Calculated properties

Formula & Symmetry & Case & Method & Remark & Result & lab value \\
\hline
BaPdCuGa & R3m, #160 & +3% biaxial strain in the (0001) plane & r²SCAN & - & volume per atom 24 Å^3/atom & - \\
Ir$_2$InGa & P4/mmm, #123 & - & MACE-MPA-0 (machine-learned potential) & - & volume per atom 16 Å^3/atom & - \\
MoNi$_5$ & P$\bar{6}$2m, #189 & - & PET-OMat-S (machine-learned potential) & - & polycrystalline shear modulus in the Voigt-Reuss-Hill approximation 80.65 GPa; Hill Young's modulus E$_H$ 215.1 GPa; elastic constant C$_{11}$ 341.6 GPa; elastic constant C$_{12}$ 178.3 GPa; elastic constant C$_{13}$ 130.8 GPa; elastic constant C$_{33}$ 377.6 GPa & - \\
CdPSe3 & R-3 & - & DFT-LDA & - & softest optical mode frequency at q = 0 (negative if unstable) 31.75 1/cm & - \\
In$_4$AsSb$_3$ & Amm2, #38 & - & GGA-PBEsol & - & E$_f$ -0.1 eV per atom & - \\
aluminium arsenate (AlAsO$_4$) & F$\bar{4}$3m, #216 & - & BLYP & - & bulk modulus 99 GPa & AlAsO4 (trigonal, P3121): bulk modulus 36 GPa \\
K5AuO2S & P4/mmm & - & MVS & doubtful & directionally averaged hole effective mass (harmonic mean) 2.545 m0 & - \\
K$_2$BaSnI$_6$ & R3, #146 & +1.6% uniaxial strain along [11-20] & GGA-PBEsol & - & E$_{strain}$ 0.344 meV/atom; uniaxial stress (+ tensile, − compressive) 0.150 GPa & - \\
Rb$_2$TaSCl$_5$ & I4mm, #107 & - & GGA-PBEsol & - & volume per atom 28 Å^3/atom & - \\
LaBiRuAlO$_6$ & R3, #146 & at 6 GPa & GGA-PBEsol & - & theoretical band gap E$_g$ 0.0 eV & - \\
Ca$_4$Fe & Pm$\bar{3}$m, #221 & - & GGA-PBEsol & - & mean density of states in a window of roughly ±0.2 eV centred on E$_F$ 1.113 states/eV per atom; degree of spin polarisation around E$_F$ -37.07 %; polycrystalline shear modulus in the Voigt-Reuss-Hill approximation 13.97 GPa; Hill Young's modulus E$_H$ 34.66 GPa; elastic constant C$_{11}$ 48.12 GPa; elastic constant C$_{12}$ 9.37 GPa & - \\
NiRhCo8 & P4/m & - & HSE03 & - & volume per atom 12 Å^3/atom & - \\